First-principles data

## amorphous InGaZnO4 of low density (5.24 g/cm³), In atom (neighbours O at 2.06, 2.13, 2.13, 2.17 and 2.21 Å; nearest metal Zn at 2.91 Å; 6.48 Å from the defect) at an O vacancy holding one H (charge 0; as H on metal; the missing O was bonded to 1 In, 1 Ga and 1 Zn; nearest metals Zn at 1.9 Å, In at 2.3 Å, Ga at 3.2 Å, In at 3.7 Å and In at 3.8 Å)
r2SCAN results
remark: not checked against measurements; a learned potential made the glass; it may ionize in a larger cell; this method's Ga and In couplings were 30 to 70% too small in two measured radicals; the isotropic part lacks core polarization; this form is never the stable one in HSE06
¹¹⁵In hyperfine tensor average (Axx + Ayy + Azz)/3: 457 MHz
smallest-magnitude eigenvalue of the In-115 hyperfine matrix: 457 MHz
intermediate-magnitude principal value of the ¹¹⁵In hyperfine tensor: 457 MHz
principal value of A(¹¹⁵In) with the largest magnitude: 459 MHz